DFT results

Crystal, Symmetry, Case, Theory, 300 K lattice-scattering resistivity in the basal plane [μΩ-cm], c-axis electron-phonon resistivity at 300 K [μΩ-cm], λ, Conduction-electron mean free path at 300 K [nm], expt.
Ru2PtTi, "P4/mmm, #123", at the lattice parameters of TiPtNi2, GGA-PBEsol, 10.09, 11.08, 0.509, 6.290, -
HfMoNi6, P-6m2, -, r²SCAN, 25.63, 41.94, 0.372, 6.496, -
VNb5CN5, "P3m1, #156", -, r²SCAN, 19.54, 83.84, 0.203, 10.20, -
CuLaSi, "I-4m2, #119", -, r²SCAN, 87.29, 101.5, 0.492, 2.732, -
Ni2PdRhGe2, "P4mm, #99", -, r²SCAN, 20.90, 20.55, 0.222, 8.314, -
TiMo2GaC2, P63/mmc, -, r²SCAN, 42.19, 131.3, 0.536, 3.300, -
NbTa2Sb, "P42/mmc, #131", -, r²SCAN, 61.74, 55.99, 0.329, 5.745, -
titanium aluminium carbide 312 MAX phase, -, -, GGA-PBEsol, 11.80, 61.74, 0.185, 12.16, "resistivity 34 μΩ cm, resistivity 99 μΩ cm (ceramic, along c)"